formula	symmetry	functional	remark	bulk modulus divided by modulus of rigidity	compressional wave velocity [km/s]	S-wave velocity V_S [km/s]	average sound velocity [km/s]	characteristic Debye temperature Θ [K]	theoretical minimum κ_L [W/m·K]
monoclinic Ti2VC2	C2/m	DFT-r2SCAN	metallic, and in good metals electrons carry most of the heat	1.48	8.73	5.21	5.77	760	2.1
anti-K2NiF4-type Ca4As2O	-	DFT-r2SCAN	-	1.36	6.01	3.66	4.04	426	0.93